Simulation summary

| Formula | System | Method | Remark | Initial-state O 1s binding-energy shift (relative to its element's mean in the defect-free film) [eV] | Initial-state O 1s binding-energy shift (relative to the same atom without the defect) [eV] |
|---|---|---|---|---|---|
| amorphous InGaZnO4 (a-InGaZnO4) | O atom (bonded to 3 In and 1 Zn; 3.55 Å from the defect) at an O vacancy (charge 0; the missing O was bonded to 1 In, 1 Ga and 1 Zn; nearest metals Zn at 1.6 Å, Ga at 1.9 Å, In at 1.9 Å, Ga at 2.6 Å and Ga at 3.0 Å) | DFT-r2SCAN | not checked against measurements; a learned potential made the glass; with the core hole its sign may differ | -0.56 | -0.08 |